r2SCAN+rVV10 predicts that the (100) surface of HgCd2S3 (space group Cmc21) (ending in CdS over CdS and, on the other side, ending in HgS over CdS) has an avg. surface energy γ_s of 0.43 J/m2 and an average isotropic surface stress (positive = tensile) of 0.2 N/m.

HSE06 hybrid DFT predicts that the (In_Ge–Fᵢ) defect complex in alpha-Ge (remark: shallow levels aren't counted) has a most positive stable charge state of 0 e and a lower limit of the stable charge-state range of -2 e.

r2SCAN with HSE06 band edges gives Mg_In in Sn₃In₄O₁₂ (space group P1) (1a (0.53, 0.29, 0.18)) a (0/1-) acceptor level above the valence band of 1.15 eV and a (0/1-) acceptor level below the conduction band of 1.60 eV.

r2SCAN with HSE06 band edges gives Li_Sr in SnSr₂O₄ (space group Cmce) a number of unpaired electrons in the +1 charge state of 0.00, a number of unpaired electrons in the 0 charge state of 1 and a number of unpaired electrons in the -1 charge state of 0.00.

r2SCAN with HSE06 band edges predicts that Cl_O in PbUO₈Se₂ (space group Pmc2₁) (4c site (0.35, 0.35, 0.61), most favorable growth conditions for this defect) has a defect formation energy at the valence band maximum (q = +1) of -0.97 eV, a defect formation energy at the valence band maximum (q = 0) of 1.57 eV and a defect formation energy at the valence band maximum (q = -1) of 4.32 eV.

r2SCAN meta-GGA gives electron self-trapping in CuYSe₂ (space group C2/m) (remark: no self-trapped carrier was found) a self-trapping energy E_ST of 0.00 eV.

r2SCAN+rVV10 gives Au₃Rb₃Sb₂(011̄2) surface (space group R3̄m) (a half-occupied layer of RbAu termination above Rb) a surface energy σ of 0.56 J/m2.

HSE06 hybrid DFT predicts that Sn_Bi in monazite-type BiPO₄ (space group P2₁/c) has a (1+/1-) transition level above the valence band of 2.46 eV and a (1+/1-) transition level below the conduction band of 2.87 eV.

r2SCAN with HSE06 band edges predicts that Hᵢ in Zn₇P₁₀ (space group Fdd2) has a (1+/1-) transition level above the valence band of 1.54 eV and a (1+/1-) transition level below the conduction band of 0.57 eV.

PBE0 predicts that the (N_O–Y_Ge) defect complex in alpha-quartz GeO₂ (remark: N_O–Y_Ge can rearrange into a lower defect; the host may rearrange around N_O–Y_Ge(+2); the host may rearrange around N_O(+2); Y_Ge can rearrange into a lower defect) has a binding energy of the complex for (N_O–Y_Ge)²⁺ formed from N_O²⁺ + Y_Ge⁰ (energy cost of separating the pair) of 3.46 eV.

r2SCAN meta-GGA predicts that a neutral S vacancy in Nd3CoAlS7 (space group P63) (site 6c at 0.1 0.57 0.28, S-rich) has a defect formation energy (no ionic relaxation) of 3.63 eV and a net magnetic moment change without the 4f contribution of 0.0 μ_B.

r2SCAN meta-GGA predicts that the (110) surface of Y2RuIrGa (space group Imm2) (ending in Ga over Y) has a vacuum work function of 3.53 eV.

r2SCAN with HSE06 band edges gives V_C in Mg₂C₃ (space group Pnnm) (4g site at (0.21, 0.88, 0)) a (2+/1+) double donor level above the valence band of 0.88 eV, a (2+/1+) double donor level below the conduction band of 1.54 eV, a (1+/0) donor level above the valence band of 1.16 eV and a (1+/0) donor level below the conduction band of 1.26 eV.

r2SCAN with HSE06 band edges gives V_Sr in Sr₅Ge₂N₆ (space group C2/c) (on the 8f position with (x, y, z) = (0.16, 0.41, 0.72)) (remark: further charges may be stable) a (1-/2-) double acceptor level above the valence band of 0.79 eV and a (1-/2-) double acceptor level below the conduction band of 1.71 eV.

r2SCAN meta-GGA gives AlCdCuS₃(010) surface (space group Cm) (AlCdCuS3 termination above AlCdCuS3) a surface energy σ of 0.50 J/m2.

r2SCAN meta-GGA gives Al₂Sr₃O₆ (space group I4/mmm) a mean atomic volume of 12.9 Å^3/atom.

r2SCAN meta-GGA gives the (100) surface of Mg4Pt3Au (space group P4/mmm) (ending in Pt (out of Pt3Au) over 4 Mg) a vacuum work function of 3.60 eV.

r2SCAN+rVV10 with HSE06 band edges gives Pm_Tb in DyTb₂Cs₃S₆ (space group C2/m) a number of unpaired non-4f electrons (q = +1) of 1 and a number of unpaired non-4f electrons (q = 0) of 0.00.

HSE06 hybrid DFT predicts that Cu₃SnP₄O₁₆(100) surface (space group Pm) (3 O termination above O, from the bulk band edges) has an ionization potential of 8.69 eV.

r2SCAN with HSE06 band edges predicts that Li_Ta in M-Ta₃LiO₈ (on the 8f position with (x, y, z) = (0.24, 0.09, 0.75)) has a number of unpaired electrons in the -4 charge state of 0.00.

r2SCAN with HSE06 band edges gives V_Sr in Y₂SrO₄ (space group Fd3̄m) (in the growth environment that most promotes this defect) a defect formation energy E^f for a mid-gap Fermi level of 2.28 eV.

HSE06 hybrid DFT gives the (F_O–F_O) defect complex in monoclinic Ga₂O₃ a binding energy of the complex for Fermi level at the host's own trapped hole's level (energy cost of separating the pair) of -0.26 eV, a binding energy of the complex for Fermi energy at mid-gap (energy cost of separating the pair) of -0.26 eV, a binding energy of the complex for Fermi energy at the conduction band edge (energy cost of separating the pair) of -0.26 eV and a binding energy of the complex for neutral pair from neutral constituents (energy cost of separating the pair) of -0.26 eV.

RPA+ on HSE06's orbitals gives diffusion of interstitial Br in wurtzite AlN (+1 charge state) (remark: In r2SCAN another form that isn't compact lies up to 0.2 eV below the one that the barrier counts from; this method missed its lab check) a ΔE_m for three-dimensional migration of 1.65 eV.

r2SCAN meta-GGA gives Hf₃BN₂(010) surface (space group Immm) (Hf₃BN₂ termination above Hf₃BN₂) a perpendicular relaxation of the outermost nitrogen atoms away from the slab's central plane of -0.03 Å, a perpendicular relaxation of the outermost hafnium atoms away from the slab's central plane of -0.11 Å and a perpendicular relaxation of the outermost boron atoms away from the slab's central plane of 0.11 Å.